Computed values

Au4InSnSb2 (space group I4/mmm), (100) facet, 8.5 Å film; DFT-r2SCAN; mean distance to the nearest neighbour: 2.785 Å; distance between the film's outermost nuclei: 5.798 Å; shortest distance between two atoms: 2.717 Å